| Formula | Space group | System | Functional | Ionization energy [eV] | observed |
|---|---|---|---|---|---|
| In6IrO12 | R-3 | (0001) surface | r2SCAN | 6.48 | - |
| Cs2KEuF6 | Fm-3m | (110) surface | r²SCAN+rVV10 | 5.64 | - |
| Ba2Co3O6(O2) | I-42m | (103) slab | r2SCAN | 4.65 | - |
| CuMnVO4 | Pnma | (010) slab | r²SCAN+U+rVV10 | 5.28 | - |
| Rb2PbSn | C2/c | (100) slab | r²SCAN+rVV10 | 2.46 | - |
| ZnGaAlAs2S | P3m1 | (11-20) slab | r2SCAN | 5.51 | - |
| LiB2H7 | P4122 | (102) slab | r2SCAN | 7.51 | - |
| TiO2 | P42/nmc | (112) slab | r2SCAN | 7.81 | TiO2 (anatase, I41/amd): ionisation energy = 7.3 eV (valence band maximum relative to vacuum) |